DFT results

monoclinic LuInTa2O8 (#3) was studied in r2SCAN, where its highest zone-centre vibration of the computed cell equals 820.7 cm⁻¹ and its energy of mixing from InTaO4 and LuTaO4 in the P2/c structure equals 7.562 meV/atom.